the gas-phase ligand-exchange reaction Pt(CH2CHCH2)2 + SiCl(CH3)3 → Pt(CH2CHCH2)Cl + Si(CH2CHCH2)(CH3)3 was studied in CCSD(T)//ωB97X-D3(BJ) (remark: not checked against measurements), where its reaction enthalpy ΔHr (298 K) equals 89.0 kJ mol⁻¹.
the gas-phase formation of InH3 and CH4 from InH2(CH3) and H2 by protonolysis was studied in ωB97M-V//ωB97X-D3(BJ), where its reaction enthalpy ΔHr (298 K) equals -38.4 kJ mol⁻¹, its Gibbs free energy of reaction at 100 °C and 1 bar equals -35.6 kJ mol⁻¹, its Gibbs free energy of reaction at 200 °C and 1 bar equals -34.7 kJ mol⁻¹, its Gibbs free energy of reaction at 300 °C and 1 bar equals -33.4 kJ mol⁻¹ and its Gibbs free energy of reaction at 400 °C and 1 bar equals -31.9 kJ mol⁻¹.
the gas-phase ligand exchange Ru(CH2CHCH2)2(cod) + SiH2Cl2 → Ru(CH2CHCH2)(cod)Cl + SiH2ClCH2CHCH2 (cod: 1,5-cyclooctadiene) was studied in ωB97M-V//ωB97X-D3(BJ) (remark: not checked against measurements), where its reaction enthalpy ΔHr (298 K) equals 77.9 kJ mol⁻¹, its Gibbs free energy of reaction at 100 °C and 1 bar equals 56.7 kJ mol⁻¹, its Gibbs free energy of reaction at 200 °C and 1 bar equals 52.0 kJ mol⁻¹, its Gibbs free energy of reaction at 300 °C and 1 bar equals 47.5 kJ mol⁻¹ and its Gibbs free energy of reaction at 400 °C and 1 bar equals 43.2 kJ mol⁻¹.
Within r2SCAN-D4//ωB97X-D3(BJ), the gas-phase formation of GaH3 and C2H6 from GaH2(C2H5) and H2 by protonolysis is found to have a reaction enthalpy ΔHr (298 K) of -27.4 kJ mol⁻¹.
vapor-phase SiHCl insertion into a bond of SiCl(CH3)3 producing CH3SiHClSiCl(CH3)CH3 was studied in PW6B95-D3(BJ)//ωB97X-D3(BJ), where its reaction enthalpy ΔHr (298 K) equals -186.6 kJ mol⁻¹.
Within PW6B95-D3(BJ)//ωB97X-D3(BJ), the gas-phase ligand-exchange reaction MoO2(C2H5)Br + Zn(C2H5)2 → MoO2(C2H5)2 + Zn(C2H5)Br (remark: not checked against measurements) is found to have a reaction enthalpy ΔHr (298 K) of -38.1 kJ mol⁻¹.
Within CCSD(T)//ωB97X-D3(BJ), the abstraction Al(CH3)2Cl(g) + O(g) → Al(CH2)(CH3)Cl(g) + OH(g) is found to have a reaction enthalpy ΔHr (298 K) of -14.0 kJ mol⁻¹.
Within PW6B95-D3(BJ)//ωB97X-D3(BJ), the gas-phase protolysis SiHCl(OH)2 + H2O → SiH(OH)3 + HCl is found to have a reaction enthalpy ΔHr (298 K) of -8.9 kJ mol⁻¹.
Within ωB97M-V//ωB97X-D3(BJ), the gas-phase ligand exchange Pt(CH3)2(cod) + Al(N(CH3)2)3 → Pt(N(CH3)2)(CH3)(cod) + Al(N(CH3)2)2(CH3) (cod: 1,5-cyclooctadiene) (remark: not checked against measurements) is found to have a reaction enthalpy ΔHr (298 K) of 82.6 kJ mol⁻¹, a Gibbs free energy of reaction at 100 °C and 1 bar of 80.1 kJ mol⁻¹, a Gibbs free energy of reaction at 200 °C and 1 bar of 79.6 kJ mol⁻¹, a Gibbs free energy of reaction at 300 °C and 1 bar of 79.1 kJ mol⁻¹ and a Gibbs free energy of reaction at 400 °C and 1 bar of 78.6 kJ mol⁻¹.
the gas-phase formation of WH4Cl and HCl from WH3Cl2 and H2 by protonolysis was studied in PW6B95-D3(BJ)//ωB97X-D3(BJ) (remark: the same calculation in ωB97M-V missed its lab check on transition metals' reaction enthalpies; strong spin-orbit coupling is left out), where its reaction enthalpy ΔHr (298 K) equals 145.7 kJ mol⁻¹.
Within PBE0-D3(BJ)//ωB97X-D3(BJ), the gas-phase protolysis Hf(NH2)2I2 + NH3 → Hf(NH2)3I + HI (remark: the same calculation in ωB97M-V missed its lab check on transition metals' reaction enthalpies) is found to have a reaction enthalpy ΔHr (298 K) of 81.6 kJ mol⁻¹.
Within r2SCAN-D4//ωB97X-D3(BJ), the gas-phase silylation Ni(dmap)2 + SiH2Cl2 → Ni(SiHCl2)(dmap) + Hdmap (Hdmap: 1-dimethylamino-2-propanol, dmap: 1-dimethylamino-2-propoxide) (remark: not checked against measurements; a ground state's spin is unsure) is found to have a reaction enthalpy ΔHr (298 K) of 129.7 kJ mol⁻¹.